Calculated properties

| Formula | Theory | Remark | Reaction energy (each species adsorbed separately) [eV] |
|---|---|---|---|
| MoOI$_{2}$* dissociation to MoI$_{2}$* + O* at the (321) surface of molybdenum | r2SCAN+rVV10//rev-vdW-DF2 | this method puts whole depositions too far uphill; a bond is so stretched that an adsorbate may be little more than its pieces | -0.32 |
| elementary step cyclo[C(CHCH)CH(O)CHCHCHCH]* + O* -> cyclo[C(CHC)CH(O)CHCHCHCH]* + OH* on the Ru(10-15) surface | RPBE//rev-vdW-DF2 | not checked against measurements | -0.49 |